CCSD(T) with a fixed core hole on r2SCAN+rVV10 geometries predicts that a C atom (bonded to 3 H and Si; one of 3 alike) of gaseous chlorotrimethylsilane (SiMe3Cl) (isolated molecule) has a ΔEB(C 1s) relative to C bound to 4 H in CH4(g) of -0.70 eV.
transition-state theory on HSE06-D3(BJ) on r2SCAN+rVV10 geometries predicts that h-BN monolayer (free-standing) with a four-atom hole from one N and its three neighbours, 6 rim atoms swapped for O, plus one S atom (remark: not checked against measurements; a lower path may be missing; the atom probably desorbs more easily than it passes; rough, by a factor of ten or more; no tunnelling) has a log₁₀ of the rate in s⁻¹ of crossing the membrane's permeation barrier from the landing site (T = 25 °C) of -5.6 and a log₁₀ of the rate in s⁻¹ of crossing the membrane's permeation barrier from the landing site (T = 400 °C) of 3.6.
r2SCAN+rVV10 predicts that a freestanding (111)-oriented cubic fluorite CeO2 (Fm-3m) film 6 cation layers thick (1×2 cell, bare, doped with 2 Y for Ce and 1 O vacancy per 102 Å² cell, dopants in the second cation layer) (remark: not checked against measurements) has an average bond-vector distortion on doping, cation layer 1 counted from the dopant side of 0.25 angstrom, an average bond-vector distortion on doping, cation layer 2 counted from the dopant side of 0.13 angstrom, an average bond-vector distortion on doping, cation layer 3 counted from the dopant side of 0.03 angstrom, an average bond-vector distortion on doping, cation layer 4 counted from the dopant side of 0.01 angstrom, an average bond-vector distortion on doping, cation layer 5 counted from the dopant side of 0.00 angstrom and an average bond-vector distortion on doping, cation layer 6 counted from the dopant side of 0.00 angstrom.
HISS gives interstitial H in amorphous In-Sn oxide (In:Sn = 5:1) (155-atom sample no. 2, Fermi level at the conduction band minimum, against ½H2) (remark: a learned potential made the glass; the activation energy is too high, to judge by measurements on In-Ga-Zn oxides) a formation energy of the most stable site plus percolation barrier for migration, charge +1 of -0.11 eV.
HSE06 ΔSCF predicts that an added N atom (bonded to 2 Al at 1.84 to 1.94 Å, 1 Ga at 1.97 Å and 1 Zn at 2.00 Å; 1.2 Å into the amorphous Al2O3 from the interface) at an O vacancy with 2 N in place of 2 O beside it (charge +3; spin moment 1 μB; 1.3 Å into the amorphous Al2O3 from the interface) in a stack of all-amorphous Al2O3-on-InGaZn4O7 stack (remark: atoms' shifts narrowly missed their lab check; one small model of the interface; the mean of any spin-split line; includes a wider rearrangement of the stack; atoms move off their sites) has a core-level N 1s binding energy (on a scale that puts the mean O 1s line of the amorphous Al2O3 at 531 eV, calibrated to one measured line of each element) of 397.61 eV.
ωB97M-V/SMD//B3LYP-D4 gives Si-H bond oxidation by H2O2 together with NH3 in water, with the SiH2(SiH3)-H cluster representing silicon (3 further explicit waters, etchant at 1 mol/L, its parts already together, multistep oxidation) (remark: this method missed its lab check) a contribution of the gas-phase electronic energy to Δ‡G at T = 25 °C of 67.9 kJ/mol, a contribution of implicit solvation to the free energy of activation at 25 °C of -10.2 kJ/mol, a contribution of the zero-point energy change to the free energy of activation at 25 °C of 4.7 kJ/mol, a thermal enthalpy part of the Gibbs energy barrier at 25 °C of -0.5 kJ/mol and a contribution of the entropy of activation to ΔG‡ at 25 °C (−TΔS‡) of 50.8 kJ/mol.
r2SCAN+rVV10 with HSE06 band edges gives aluminum-site zirconium in Al4Sb3As in P-43m (an ordered alloy) (remark: a further charge may be stable; this method missed its lab check) a highest stable charge q of 1 e and a lowest stable net charge of 0.00 e.
HISS predicts that zirconium-site barium in baddeleyite (ZrO2) (net spin 1 μB at charge +1 and 0 μB at charge 0) (remark: the same atoms are lower as another defect) has a mass-weighted displacement ΔQ between charge states +1 and 0 of 2.53 amu^½ Å and a ΔR_max between charge states +1 and 0 of 0.32 angstrom.